{"compound": "a-HfO2 slab with 6.7 OH per nm² following Mo(CO)6 → Mo(CO)5(ads) + CO(g)", "system": "reaction Mo(CO)5* + H2 → Mo(CO)4(H2)* + CO, 1.19 nm² cell, gas at 10 Pa", "method": "transition-state theory on rev-vdW-DF2//r²SCAN+rVV10", "remark": "not checked against measurements; one patch of a glass that a learned potential made", "Arrhenius activation energy of desorption of the gaseous product (250 °C) [eV]": 0.24, "log10 of the rate constant of desorption of the gaseous product in s⁻¹ (250 °C)": 12.1}